Simulation summary

Compound, Case, Method, Remark, "Adsorption energy with surface reaction, referenced to the gas-phase molecule (exothermic negative) [eV]"
XeF₂/Ge(100)-(2×1)-Cl (one Cl bonded to each dimer atom), "coverage 0.78 per nm², reacted: split into Xe (unbound) and 2 × F (on Ge), 2 Xe-F bonds opened", HSE06-D3//r2SCAN+rVV10, not checked against measurements; other products may be lower, -5.08